Q: What does MS1 give for ZrSnPtSe₆ in P3m1 (remark: doubtful: it includes the strain energy of another functional's geometry)?
A: The formation energy from the elements is -0.70 eV atom⁻¹.

Q: What does DFT (r2SCAN) give for Al5P2AsSb2 in Cc?
A: The formation energy from the elements is -0.48 eV atom⁻¹.

Q: What does hybrid DFT (HSE06) give for MnPd₅ in Amm2 (remark: doubtful: it includes the strain energy of another functional's geometry)?
A: The formation energy from the elements is -0.34 eV atom⁻¹.

Q: What does DFT (r2SCAN) give for TiMoAs in P6̄2m?
A: The formation energy from the elements is -0.67 eV atom⁻¹.